## bare Co(0001), surface Co atom (bonded to 9 Co, and to Cl of the adsorbate; 0.1 Å above the adsorbate-free surface's top heavy atom; one of 6 alike) beside reacted AlCl3 (split into AlCl (on Co) and 2 × Cl (on Co)), coverage 1.19 per nm²
r2SCAN ΔSCF on r2SCAN+rVV10 geometries results
remark: its lab check passed, but had no case like this; its calibration, in a metal, may not carry over; other products may be lower; about the mean of a spin-split line
cobalt 2p3/2 electron binding energy below the Fermi level after calibration against a single experimental peak: 778.33 eV

## CoSi₂(111) (bare, Si-Co-Si termination), surface Co atom (bonded to 7 Si, and to Al of the adsorbate; 0.6 Å below the adsorbate-free surface's top heavy atom) beside reacted AlMe2Cl (split into CH3AlCl (on Co and Si) and CH3 (on Si)), coverage = 0.91/nm2
r2SCAN ΔSCF on r2SCAN+rVV10 geometries results
remark: its lab check passed, but had no case like this; its calibration, in a metal, may not carry over; other products may be lower
cobalt 2p3/2 electron binding energy below the Fermi level after calibration against a single experimental peak: 778.52 eV